| Crystal | Symmetry | System | Method | Energy of Mn²⁺'s emission from r2SCAN+U [eV] |
|---|---|---|---|---|
| tetragonal MgSO4 | I4_1/a | - | r2SCAN+U, scaled to measurement | 2.17 |
| diopside (CaMgSi2O6) | C2/c | - | r2SCAN+U, scaled to measurement | 1.81 |
| tetragonal NaMgSbO4 | I-42d | ion: Mn2+ | r2SCAN+U, scaled to measurement | 2.51 |
| monoclinic SrLaZnTaO6 | Pc | - | r2SCAN+U, scaled to measurement | 1.64 |
| petedunnite (CaZnSi2O6) | - | - | r2SCAN+U, scaled to measurement | 1.82 |
| trigonal Mg(BF4)2 | P-3m1 | - | r2SCAN+U, scaled to measurement | 2.26 |
| cubic Sr3Mg3Te2O12 | Ia-3d | - | r2SCAN+U, scaled to measurement | 2.39 |
| defect chalcopyrite ZnGa2S4 | - | - | r2SCAN+U, scaled to measurement | 2.16 |
| monoclinic Sr2La2Mg2TaSbO12 | P2_1 | - | r2SCAN+U, scaled to measurement | 1.74 |
| tetragonal CaZnZrF8 | I-4 | ion: Mn2+, site: Ca | r2SCAN+U, scaled to measurement | 2.52 |
| hexagonal CaAs2O6 | P6_3/mcm | - | r2SCAN+U, scaled to measurement | 2.60 |
| tetragonal Lu6Mg5Ge5O24 | I-42d | - | r2SCAN+U, scaled to measurement | 2.14 |